Simulation summary

formula; case; method; average dynamical charge of Sc, Born (transverse) [e]; average dynamical charge of Zr, Born (transverse) [e]; average dynamical charge of V, Born (transverse) [e]; average dynamical charge of O, Born (transverse) [e]
P21/c monoclinic phase of ZrO2 with Sc dopants on 6.25% of cation sites and V co-dopants on 6.25%; cell and ions relaxed to zero stress, single Zr28Sc2V2O64 SQS cell; r²SCAN+rVV10; 4.03; 5.34; 5.60; -2.64